DFT results

compound	symmetry	system	functional	remark	result
tetragonal barium titanate	-	N interstitial defect (N_i)	HSE06	the perfect host is probably unstable at 0 K; a lower state may be missing; a further charge may be stable; this method missed its lab check	q_max (stable charge states) 3 e; minimum stable charge q_min -1 e
wurtzite AlN	P63mc	Cd on Al's site	r²SCAN with HSE06 band edges	a further charge may be stable; this method missed its lab check	q_max (stable charge states) 0.00 e; minimum stable charge q_min -1 e
CuAu-ordered Ga0.5Al0.5As	-	Si-for-As substitution (Si_As), an ordered alloy	HSE06	not checked against measurements	q_max (stable charge states) 0.00 e; minimum stable charge q_min -1 e
wurtzite indium nitride	-	Si-for-In substitution (Si_In)	r²SCAN with HSE06 band edges	a further charge may be stable; this method missed its lab check	q_max (stable charge states) 1 e; minimum stable charge q_min 0.00 e
rock salt magnesium oxide	-	Ge-for-Mg substitution (Ge_Mg)	DD-RSH-CAM	a further charge may be stable	q_max (stable charge states) 2 e; minimum stable charge q_min 0.00 e
zinc blende aluminum phosphide	-	Mo interstitial defect (Mo_i)	HSE06	a lower state may be missing; this method missed its lab check	q_max (stable charge states) 2 e; minimum stable charge q_min 0.00 e
ordered Ge0.25Si0.75	P-4m2, tetragonal	Ga-for-Si substitution (Ga_Si), an ordered alloy, on the 2g site with 2 Si + 2 Ge neighbours at a mean 2.38 Å	r²SCAN with HSE06 band edges	this method missed its lab check	q_max (stable charge states) 0.00 e; minimum stable charge q_min -1 e
zinc blende indium phosphide	-	Zn-for-In substitution (Zn_In)	r²SCAN+rVV10 with HSE06 band edges	this method missed its lab check	q_max (stable charge states) 0.00 e; minimum stable charge q_min -1 e
wurtzite CdS	P63mc	interstitial Si	r²SCAN+rVV10 with HSE06 band edges	a further charge may be stable; a lower state may be missing; the guest may have taken a host atom's site	q_max (stable charge states) 4 e
GeAsSe	Pnna, orthorhombic	Si interstitial defect (Si_i)	HSE06	a further charge may be stable; a charge may not be stable; a lower state may be missing; this method missed its lab check	q_max (stable charge states) 4 e
ferroelectric lithium tantalate	R3c, rhombohedral	As-for-Ta substitution (As_Ta)	DD-RSH-CAM	a further charge may be stable	q_max (stable charge states) 1 e; minimum stable charge q_min -2 e
YAG garnet	-	C-for-Al substitution (C_Al), on the 24d site with 4 O neighbours at a mean 1.77 Å	DD-RSH-CAM	a further charge may be stable; this method missed its lab check	q_max (stable charge states) 1 e; minimum stable charge q_min -1 e